| crystal | space group | case | functional | remark | result |
|---|---|---|---|---|---|
| Ge(111), with one H on each top Ge atom | - | etch step (*Ge)SiHCl2 → *GeH + SiCl2(g) (SiCl2 leaving), 1.25 nm² cell | r²SCAN+rVV10 | this method missed its lab check on barriers | activation energy 2.12 eV; effective activation energy Ea,eff (largest rise from any state to any subsequent state, desorption included) 2.15 eV |
| zinc-blende SiGe | F-43m | Ag on Si's site, an ordered alloy, charge -1, spin 1, about C3v symmetry, nucleus: Si with 4 Ge at 2.40 Å, 7.84 Å from the atom with the most spin, mean of 6 alike | r²SCAN on HSE06 geometries | the ground state is unsure | net spin within the atom's Voronoi cell 0.019 electrons |
| CH3OH* dissociation to CH2OH* + H* on Cl/Mo(321) with 7.2 Cl atoms/nm² | - | cell cross-section 1.11 nm^2 | r²SCAN+rVV10//rev-vdW-DF2 | the same calculation in rev-vdW-DF2 missed its lab check on clean surfaces' barriers | activation energy from the adsorbed reactant 1.37 eV; activation energy of the reverse reaction from the separately adsorbed products 1.40 eV; ETS − E(gas-phase reactant) 0.22 eV; difference in gas-referenced transition-state energy between the covered and clean surfaces (covered − clean) 0.73 eV |
| β-Si3N4(0001) slab with 6.0 NH2 and 6.0 NH surface sites per nm² | - | reaction N-SiH2(SiH3)* + NH3 → N-SiH2(NH2)* + SiH4 (co-reactant's ligand exchange; following N-H* + Si3H8 → N-SiH2(SiH3)* + SiH4; the grafted Si is bonded to one NH of the surface), slab area 1.50 nm² per cell | transition-state theory on HSE06-D3(BJ)//r²SCAN+rVV10 with a CCSD(T) cluster correction | r2SCAN+rVV10 missed its lab check on barriers | common logarithm of the reaction rate in s⁻¹ per open site under 1 Torr of reactant gas at 100 °C -12.8; common logarithm of the reaction rate in s⁻¹ per open site under 1 Torr of reactant gas at 200 °C -9.9; common logarithm of the reaction rate in s⁻¹ per open site under 1 Torr of reactant gas at 300 °C -8.0; common logarithm of the reaction rate in s⁻¹ per open site under 1 Torr of reactant gas at 400 °C -6.7; log10 surface reaction rate constant (s⁻¹, from the adsorbed state, 100 °C) -5.6; log10 surface reaction rate constant (s⁻¹, from the adsorbed state, 200 °C) -2.0 |
| reaction Rh(MeCp)(chd)* → Rh(chd)* + (MeCp)* on Rh(111) precovered with 7.6 CO per nm² | - | 1.57 nm² cell, chd: 1,3-cyclohexadiene | optB88-vdW//rev-vdW-DF2 | the same calculation in rev-vdW-DF2 missed its lab check on clean surfaces' barriers; the clean surface's value is doubtful; the saddle is mainly another motion than the bond's breaking | difference in gas-referenced transition-state energy between the covered and clean surfaces (covered − clean) -0.74 eV |
| bare Pt(111) substrate | - | ordered monolayer of the carboxylic acid C5H10O2 (R-COOH → RCOO* + ½ H2, R = butyl) | r²SCAN+rVV10 on rev-vdW-DF2 geometries | not checked against measurements; a small difference, which magnifies errors | differential reaction energy per molecule from 3.75 to 4.28 molecules/nm² (negative = favorable) -1.2 eV; differential reaction energy per molecule from 4.28 to 5.00 molecules/nm² (negative = favorable) 0.2 eV |
| ReCl5 + SiH4 → Re(SiH3)Cl4 + HCl (silylation, gas phase) | - | - | PBE0-D3(BJ)//ωB97X-D3(BJ) | not checked against measurements; strong spin-orbit coupling is left out | ΔH of reaction at 298 K 22.3 kJ/mol |
| TaN(100) (cubic, clean, distorted) | - | surface Ta atom (bonded to 5 N, and to O of the adsorbate; level with the adsorbate-free surface's top heavy atom) beside intact adsorbed NO, 0.65 nm⁻² coverage | RPBE ΔSCF on r²SCAN+rVV10 geometries | its lab check passed, but had no case like this; the thin slab distorts; the surface is metastable, as it has a lower form; the slab is probably too thin, so it may be 0.4 eV off; its calibration, in a metal, may not carry over; a bond of the surface opens | Ta 4f7/2 binding energy (referenced to the Fermi level, calibrated to one measured line) 24.20 eV |